First-principles data

formula; space group; system; theory; remark; result
rhombohedral Mn2SeTe; R3m; -; MACE-MPA-0 (machine-learned potential); not the ground state; bulk modulus 38 GPa
rhombohedral Ga2NP; R3m; -; GGA-PBE; -; formation energy -0.18 eV per atom
trigonal VTiBa2S6; P-3m1; -1% biaxial strain in the (0001) plane; GGA-PBEsol; doubtful; "density of states within about 0.2 eV of the Fermi level 0.350 states/eV per atom; spin polarisation near the Fermi level 50.80 %"
trigonal HgCdSeTe; P3m1; -1.5% uniaxial strain along [0001]; PBE+D3(BJ); -; "energy relative to the unstrained cell 1.022 meV/atom; uniaxial stress, positive in tension -0.692 GPa"
cubic Ga2RhRu; Fm-3m; -; DFT-LDA; -; volume 13.1 Å³ per atom
trigonal VHf2; P-3m1; +1% biaxial strain in the (0001) plane; GGA-PBE; -; strain normal to the (0001) plane -0.865 %
Pb3Ge5; P3m1; on the lattice of Sn3Ge5; GGA-PBE; -; density of states within about 0.2 eV of the Fermi level 0.282 states/eV per atom
tetragonal AlTiSc2O6; P4/mmm; -; GGA-PBEsol; -; volume 10.2 Å³ per atom